Simulation summary

With DFT-LDA, we obtain for the hexagonal TiClF(11-20) surface (#194) (6.1 Å film) a vacuum work function of 4.17 eV.